Simulation summary

MACE-MPA-0 (machine-learned potential) run on TaRhCoMn (space group I-4m2) finished: arithmetic mean of the Voigt and Reuss shear moduli = 70.05 GPa, E_Hill = 184.8 GPa, max. Γ phonon freq. (computed cell) = 228.4 1/cm, Hill-averaged Poisson ratio = 0.319, polycrystalline longitudinal elastic wave velocity vl = 4.732 km s⁻¹, vt (polycrystal) = 2.439 km s⁻¹
DFT-PBEsol run on Sr2HfZrO6 (space group Cm) finished: arithmetic mean of the Voigt and Reuss shear moduli = 42.18 GPa, E_Hill = 113.1 GPa, max. Γ phonon freq. (computed cell) = 648.7 1/cm, mixing enthalpy with respect to C2/m SrZrO3 and C2/m SrHfO3 = 0.171 meV/atom, Hill-averaged Poisson ratio = 0.340, polycrystalline longitudinal elastic wave velocity vl = 5.386 km s⁻¹